Simulation summary

Crystal  Space group  System  Theory  Result  measured
orthorhombic Ni2MnScP2  Pmn2_1  (001) biaxial strain, ε = +2%  GGA-PBEsol  electronic density of states near the Fermi level (within about 0.4 eV) 0.550 states/eV per atom; spin polarization around the Fermi energy 4.51 %; largest atomic spin magnetic moment 3.192 μB; strain energy per atom 6.960 meV atom⁻¹; avg. in-plane stress (+ = tension) 4.408 GPa  -
tetragonal Nb2MnO6  P4_2/mnm  -0.8% uniaxial deformation along [110]  GGA-PBEsol  a-axis length 4.714 Å; unit-cell edge length c 9.245 Å; ρ 5.444 g/cm3; average nearest-neighbor distance 1.991 Å; d_min(O–first shell) 1.974 Å; maximum first-shell bond length around oxygen 2.126 Å  unstrained Nb2MnO6 (manganocolumbite, Pbcn): density = 5.28 g/cm³
trigonal GaInSb2  P3m1  (0001) biaxial strain, ε = -2%  CHGNet 0.3.0 (machine-learned potential)  strain energy per atom 2.695 meV atom⁻¹; avg. in-plane stress (+ = tension) -0.684 GPa  -
CuIn5Se8  P-42m  +2% biaxial strain in the (001) plane  GGA-PBEsol  a-axis length 5.867 Å; unit-cell edge length c 11.18 Å; ρ 5.477 g/cm3; average nearest-neighbor distance 2.530 Å; d_min(Cu–first shell) 2.416 Å; maximum first-shell bond length around copper 2.416 Å  -